Computed values

trigonal TiW2Si2C5 (space group P3m1) by r2SCAN → D(E) averaged from about 0.4 eV below to about 0.4 eV above EF 0.399 states/eV per atom
rock-salt GaTe (space group Fm-3m), S substituting for Te, 1 in 27 by HSE06 (remark: doubtful) → D(E) averaged from about 0.4 eV below to about 0.4 eV above EF 0.399 states/eV per atom
orthorhombic Pd2B (space group Pnnm), Al on the B site, 1-in-8 replacement by r2SCAN → D(E) averaged from about 0.4 eV below to about 0.4 eV above EF 0.259 states/eV per atom
Sr3Ag11 (space group C2/m), Hf substituting for Sr (16-fold site), 1 in 6 by r2SCAN → D(E) averaged from about 0.4 eV below to about 0.4 eV above EF 0.398 states/eV per atom